Relaxed structures from a DFT study of the reaction N2H4 → NHNH2* + H* (dissociative adsorption) on bare AlN(10-10)

They can include metastable forms and reference structures, such as a clean host or a free molecule. Learned potentials proposed many of the starting structures, and made any amorphous part.

A slab (Al48H4N50), relaxed in r2SCAN+rVV10 with the first 48 atoms held:
102
Lattice="10.556 0 0 -4.6852 8.7729 0 0 0 25" pbc="T T F"
N 8.3 0.931 6.001
N 0.482 2.393 6
N 3.22 3.856 6
N 5.958 5.318 6
N -1.861 6.78 6
N 0.877 8.242 6
Al 1.306 0.851 6.201
Al 4.044 2.313 6.201
Al 6.782 3.775 6.202
Al -1.037 5.237 6.201
Al 1.701 6.699 6.201
Al 4.439 8.161 6.201
Al 6.656 0.716 6.763
N 3.024 0.928 6.84
Al -1.162 2.178 6.763
N 5.762 2.39 6.84
Al 1.576 3.64 6.763
N -2.057 3.853 6.84
Al 4.313 5.102 6.763
N 0.681 5.315 6.84
Al -3.505 6.564 6.763
N 3.419 6.777 6.84
Al -0.767 8.026 6.763
N -4.399 8.239 6.84
N 6.92 0.221 8.64
N -0.898 1.683 8.64
N 1.84 3.146 8.64
N 4.577 4.608 8.64
N -3.241 6.07 8.64
N -0.503 7.532 8.64
Al -0.009 0.019 8.68
Al 2.728 1.482 8.68
Al 5.466 2.944 8.681
Al -2.352 4.406 8.681
Al 0.386 5.868 8.68
Al 3.124 7.33 8.68
Al 5.277 0.003 9.512
N 1.644 0.218 9.535
Al 8.015 1.465 9.512
N 4.381 1.68 9.535
Al 0.197 2.927 9.512
N 7.119 3.143 9.536
Al 2.934 4.389 9.512
N -0.699 4.605 9.535
Al 5.673 5.851 9.512
N 2.039 6.067 9.535
Al -2.146 7.314 9.512
N 4.777 7.529 9.535
Al 1.364 0.728 11.346
N 8.277 0.946 11.336
Al 4.112 2.196 11.346
N 0.464 2.404 11.319
N 3.221 3.877 11.319
Al -0.982 5.126 11.334
N 5.959 5.345 11.337
Al 1.763 6.592 11.334
N -1.872 6.798 11.309
N 0.868 8.262 11.309
Al 6.845 3.66 11.354
Al 4.499 8.044 11.354
Al 6.615 0.737 12.208
N 3.003 0.967 12.204
Al 9.369 2.207 12.177
N 5.752 2.416 12.229
Al 1.568 3.654 12.154
N -2.062 3.883 12.235
Al 4.303 5.139 12.177
N 0.68 5.317 12.185
Al -3.5 6.61 12.209
N 3.396 6.798 12.234
Al -0.793 8.074 12.166
N 6.14 8.262 12.229
N -0.491 7.509 13.91
N 9.662 1.665 14.022
N 1.846 3.133 13.999
N 4.591 4.594 14.022
Al 0.4 5.842 13.987
N 6.895 0.189 14.064
Al 2.748 1.443 14.085
Al 5.473 2.895 14.108
Al -2.34 4.386 14.105
N -3.201 6.072 14.064
Al 3.133 7.309 14.105
Al -4.659 8.759 14.107
Al 7.936 1.578 14.65
Al 0.138 3.043 14.64
Al 2.872 4.503 14.639
Al 5.622 5.98 14.65
Al 5.161 0.061 14.797
Al -2.13 7.442 14.798
N 1.658 0.214 14.87
N 4.376 1.666 14.87
N 7.129 3.132 14.876
N -0.669 4.61 14.892
N 2.018 6.044 14.892
N 4.78 7.515 14.876
H -0.838 5.908 16.216
H 1.028 6.908 16.229
N -1.023 6.923 16.482
N 0.286 7.625 16.485
H -1.414 6.968 17.417
H 0.457 7.981 17.42

A slab (Al48H4N50), relaxed in r2SCAN+rVV10 with the first 48 atoms held:
102
Lattice="10.556 0 0 -4.6852 8.7729 0 0 0 25" pbc="T T F"
N 8.3 0.931 6.001
N 0.482 2.393 6
N 3.22 3.856 6
N 5.958 5.318 6
N -1.861 6.78 6
N 0.877 8.242 6
Al 1.306 0.851 6.201
Al 4.044 2.313 6.201
Al 6.782 3.775 6.202
Al -1.037 5.237 6.201
Al 1.701 6.699 6.201
Al 4.439 8.161 6.201
Al 6.656 0.716 6.763
N 3.024 0.928 6.84
Al -1.162 2.178 6.763
N 5.762 2.39 6.84
Al 1.576 3.64 6.763
N -2.057 3.852 6.84
Al 4.313 5.102 6.763
N 0.681 5.315 6.84
Al -3.505 6.564 6.763
N 3.419 6.777 6.84
Al -0.767 8.026 6.763
N -4.399 8.239 6.84
N 6.92 0.221 8.64
N -0.898 1.683 8.64
N 1.84 3.146 8.64
N 4.577 4.608 8.64
N -3.241 6.07 8.64
N -0.503 7.532 8.64
Al -0.01 0.019 8.68
Al 2.728 1.482 8.68
Al 5.466 2.944 8.681
Al -2.352 4.406 8.681
Al 0.386 5.868 8.68
Al 3.124 7.33 8.68
Al 5.277 0.003 9.512
N 1.644 0.218 9.535
Al 8.015 1.465 9.512
N 4.381 1.68 9.535
Al 0.197 2.927 9.512
N 7.119 3.143 9.536
Al 2.934 4.389 9.512
N -0.699 4.605 9.535
Al 5.673 5.851 9.512
N 2.038 6.067 9.535
Al -2.146 7.314 9.512
N 4.776 7.529 9.535
N 8.301 0.952 11.319
Al 4.098 2.202 11.334
N 0.483 2.421 11.336
Al 6.843 3.668 11.335
N 3.208 3.874 11.309
N 5.949 5.337 11.309
Al 1.759 6.577 11.346
N -1.884 6.794 11.336
Al 4.508 8.045 11.346
N 0.859 8.253 11.319
Al 1.37 0.735 11.354
Al -0.977 5.12 11.354
Al 6.648 0.73 12.155
N 3.018 0.959 12.235
Al -1.173 2.215 12.177
N 5.76 2.392 12.185
Al 1.58 3.686 12.209
N 8.477 3.874 12.235
Al 4.288 5.15 12.166
N 0.665 5.338 12.229
Al 7.011 6.586 12.208
N 3.398 6.815 12.205
Al -0.792 8.056 12.177
N -4.409 8.265 12.229
N 4.589 4.585 13.911
N 6.927 0.208 13.999
N -0.885 1.67 14.022
Al 5.48 2.918 13.988
N -0.499 7.513 14.022
Al 2.74 1.462 14.105
N 1.879 3.148 14.064
Al -2.343 4.385 14.105
Al 0.421 5.835 14.108
N 7.291 6.038 14.065
Al 3.144 7.292 14.085
Al 5.868 8.744 14.108
Al 5.218 0.119 14.64
Al 7.952 1.579 14.64
Al 0.147 3.056 14.65
Al -2.225 7.427 14.65
Al 2.95 4.518 14.797
Al 5.557 5.91 14.797
N 1.653 0.208 14.876
N 4.411 1.685 14.892
N 7.098 3.12 14.892
N -0.696 4.591 14.876
N 2.053 6.063 14.87
N 4.771 7.515 14.87
H 4.243 2.988 16.226
H 6.109 3.985 16.229
N 4.058 4.002 16.485
N 5.368 4.703 16.485
H 3.666 4.054 17.42
H 5.541 5.059 17.42

A slab (Al48H4N50), relaxed in r2SCAN+rVV10 with the first 48 atoms held:
102
Lattice="10.556 0 0 -4.6852 8.7729 0 0 0 25" pbc="T T F"
N 8.3 0.931 6.001
N 0.482 2.393 6
N 3.22 3.856 6
N 5.958 5.318 6
N -1.861 6.78 6
N 0.877 8.242 6
Al 1.306 0.851 6.201
Al 4.044 2.313 6.201
Al 6.782 3.775 6.202
Al -1.037 5.237 6.201
Al 1.701 6.699 6.201
Al 4.439 8.161 6.201
Al 6.656 0.716 6.763
N 3.024 0.928 6.84
Al -1.162 2.178 6.763
N 5.762 2.39 6.84
Al 1.576 3.64 6.763
N -2.057 3.852 6.84
Al 4.313 5.102 6.763
N 0.681 5.315 6.84
Al -3.505 6.564 6.763
N 3.419 6.777 6.84
Al -0.767 8.026 6.763
N -4.399 8.239 6.84
N 6.92 0.221 8.64
N -0.898 1.683 8.64
N 1.84 3.146 8.64
N 4.577 4.608 8.64
N -3.241 6.07 8.64
N -0.503 7.532 8.64
Al -0.01 0.019 8.68
Al 2.728 1.482 8.68
Al 5.466 2.944 8.681
Al -2.352 4.406 8.681
Al 0.386 5.868 8.68
Al 3.124 7.33 8.68
Al 5.277 0.003 9.512
N 1.644 0.218 9.535
Al 8.015 1.465 9.512
N 4.381 1.68 9.535
Al 0.197 2.927 9.512
N 7.119 3.143 9.536
Al 2.934 4.389 9.512
N -0.699 4.605 9.535
Al 5.673 5.851 9.512
N 2.038 6.067 9.535
Al -2.146 7.314 9.512
N 4.776 7.529 9.535
Al 1.366 0.727 11.342
N 8.274 0.949 11.338
Al 4.11 2.201 11.333
N 0.467 2.404 11.322
N 3.219 3.88 11.321
Al -0.984 5.126 11.34
N 5.96 5.342 11.338
Al 1.759 6.59 11.34
N -1.876 6.797 11.306
N 0.868 8.261 11.307
Al 6.847 3.659 11.352
Al 4.503 8.05 11.351
Al 6.617 0.721 12.219
N 3.019 0.964 12.201
Al 9.368 2.21 12.183
N 5.742 2.404 12.233
Al 1.558 3.671 12.155
N -2.071 3.881 12.236
Al 4.301 5.151 12.171
N 0.671 5.325 12.193
Al -3.495 6.608 12.22
N 3.402 6.808 12.221
Al -0.785 8.056 12.172
N -4.409 8.263 12.225
N -0.511 7.515 13.91
Al 2.705 1.417 14.024
N 9.665 1.659 14.021
N 1.864 3.121 13.999
N 4.597 4.582 14.024
Al 0.383 5.857 14.034
N 6.883 0.2 14.072
Al 5.521 2.927 14.055
Al -2.33 4.391 14.119
N -3.203 6.074 14.075
Al 3.133 7.32 14.099
Al -4.656 8.757 14.105
Al 0.144 3.039 14.643
Al 2.855 4.539 14.598
Al 7.945 1.569 14.66
Al 5.622 5.983 14.655
N 4.396 1.645 14.849
N 2.027 6.063 14.83
N 1.66 0.22 14.867
N 7.131 3.124 14.881
N -0.667 4.59 14.875
Al -2.122 7.434 14.851
N 4.781 7.518 14.864
Al 0.521 8.683 14.916
H 4.23 1.843 15.838
H -0.796 6.154 16.503
N -1.109 7.134 16.571
N 0.041 8.057 16.63
H 0.731 7.616 17.226
H -1.643 7.247 17.428
